Simulation summary

Formula	Case	Theory	Remark	Result
gaseous phenol	C atom (bonded to O and 2 C), one molecule in free space	HSE06 ΔSCF on r2SCAN+rVV10 geometries	-	C 1s ionization potential (IP, relative to vacuum, aligned to one experimental line) 292.13 eV; C 1s binding energy shift relative to C bonded to 4 H in gas-phase CH4 1.29 eV
β-Si3N4(0001) termination carrying 6.0 NH2 + 6.0 NH per nm²	C atom (bonded to 3 H and C; one of 8 alike) of intact adsorbed Hf(OiPr)4, adsorption density 0.67 nm⁻²	PBEsol ΔSCF on r2SCAN+rVV10 geometries	its lab check passed, but had no case like this	binding energy E_b of the carbon 1s level with respect to the vacuum level of the surface without adsorbates (calibrated to one measured line) 289.22 eV